| Crystal | System | Functional | Remark | Log10 of the forward rate constant in s⁻¹ (200 °C) | Log10 of the forward rate constant in s⁻¹ (300 °C) | Log10 of the forward rate constant in s⁻¹ (400 °C) | Log10 of the reaction probability per collision from the gas (300 °C, if the layer doesn't block it) |
|---|---|---|---|---|---|---|---|
| dissociation of adsorbed SiH3Cl into adsorbed SiH2Cl and H on I-covered, Si-terminated tetragonal MoSi2(112) (5.6 I nm⁻²) | 1.24 nm² cell | harmonic transition-state theory on rev-vdW-DF2 | this method missed its lab check on clean surfaces' barriers; the surface itself rearranges; the layer rearranges into a higher form than its reference, and a lower one may exist; the search may have missed a lower arrangement of the layer | -1.0 | 1.2 | 2.7 | -12.0 |